First-principles data

According to r²SCAN+SOC, Ag substituting for Zn in Y2CuZnAs2O2 (P-4m2) (1 in 4) has an electronic density of states near the Fermi level (within about 0.4 eV) of 0.237 states/eV per atom. According to HSE06 hybrid DFT, Fe at the Pd position in tetragonal AlCuPd2 (I4/mmm) (doped with 25% iron) has an electronic density of states near the Fermi level (within about 0.4 eV) of 0.257 states/eV per atom, a spin polarization near the Fermi level of 0.89 %, a total spin moment per cell of 2.82 μ_B and a largest single-site spin moment (m_max) of 3.092 μ_B. According to HSE06 hybrid DFT, Zr substituting for Hf (next to 10 Hf and 2 In) in Hf5In (P-62m) (1 in 30) has an electronic density of states near the Fermi level (within about 0.4 eV) of 0.529 states/eV per atom. At the DFT (PBEsol) level, Sc at the Sn position in L12 Pt3Sn (1-in-8 replacement) shows an electronic density of states near the Fermi level (within about 0.4 eV) of 0.372 states/eV per atom.